DFT results

Ca2BiF (P21/c), F on Bi's site, in the growth that favours it most by r2SCAN+rVV10 with HSE06 band edges (remark: further charges may be stable) -> defect formation energy ΔHD,q (q = +2, EF = EV) -0.01 eV, defect formation energy ΔHD,q (q = +1, EF = EV) 0.55 eV, defect formation energy ΔHD,q (q = 0, EF = EV) 1.77 eV
BaInGaF6 (P3m1), Si on Ga's site, in the growth that favours it most by r2SCAN with HSE06 band edges -> defect formation energy ΔHD,q (q = +1, EF = EV) -1.30 eV, defect formation energy ΔHD,q (q = 0, EF = EV) 2.59 eV, defect formation energy ΔHD,q (q = -1, EF = EV) 6.59 eV
Al0.867Rh0.133P (F-43m), random alloy by HSE06 hybrid DFT -> calculated band-gap energy 0.22 eV
CdSnAsP (I212121), In on Cd's site by HSE06 hybrid DFT -> (+/0) charge transition level above the VBM 0.75 eV, (+/0) charge transition level below the CBM 0.00 eV